Compound; Space group; System; Theory; Remark; Hole mass (harmonic mean over directions) [m_e]
C10H10Cl4N2Pt; C2/m; -; HSE06+D3(BJ); doubtful; 5.062
ZnAl4As4S; R3m; -; vdW-DF; -; 0.329
Cd6TiO8; Fm-3m; at 4 GPa; MGGAC; -; 0.876
niobium pentoxide (Nb2O5); Pmma; +2% biaxial strain in the (001) plane; TASK; -; 1.818
PbZnTe2; R3m; -; optB88-vdW; -; 0.419
BiSc3O6; R-3; -; rSCAN; -; 2.275
Pb2Mg3S4Se; R3m; -; r2SCAN; -; 2.278
ScSbSe3; P21/m; -; LDA; -; 0.685
CdBi2S4; R-3m; -; MS1; -; 1.414
ordered GeSe0.75Te0.25; Pm; -; HLE17; -; 0.523
YGaCl6; Fm-3m; -; r2SCAN; doubtful; 1.558
Zn4AtI7; Cm; -; rVV10; doubtful; 0.720